DFT results

crystal	space group	functional	remark	mixing energy relative to InP and AlP in the P63mc structure [meV/atom]
ordered Al0.25In0.75P	Cm, No. 8	DFT (LDA)	doubtful: it includes the strain energy of another functional's geometry	12.64
ordered Al0.5In0.5P	Cm, No. 8	DFT-HSE06	doubtful: it includes the strain energy of another functional's geometry	17.80
ordered Al0.75In0.25P	Cm, No. 8	GFN1-xTB (tight binding)	-	-131.3